Simulation summary

With DFT (r2SCAN), we obtain for an O vacancy with added 2 F near the interface of amorphous La2O3 on amorphous SiO2 (1.8 Å into the amorphous La2O3 from interface 1) (remark: one site in one model; the defect moves or rebonds away from this site; a lower structure may be missing; includes a wider rearrangement of the stack; not checked against measurements) a binding energy relative to 2 separated F interstitials 5.2 Å deep in amorphous La₂O₃ (positive for binding), with the Fermi level at the a-La₂O₃ VBM of 1.77 eV and a binding energy (positive if bound) relative to 2 separate atoms of interstitial F 5.2 Å into the amorphous La₂O₃, Fermi level at mid-gap of amorphous La₂O₃ of 0.13 eV.